First-principles data

amorphous SiO2 with 4.1 OH per nm², reaction O-H* + SiH2I2 → O-SiHI2* + H2 at a full inhibitor layer of (dimethylamino)trimethylsilane (bound by SiMe3(NMe2) + H* → SiC3H9* + C2H7N; 2.8 per nm²), 1.45 nm² cell
functional: r2SCAN+rVV10
remark: one patch of a glass that a learned potential made; the slab has a lower form
reacting H-H distance at the transition state: 1.07 Å
reacting Si-O distance at the transition state: 1.79 Å
reacting O-H distance at the transition state: 1.20 Å
reacting Si-H distance at the transition state: 1.61 Å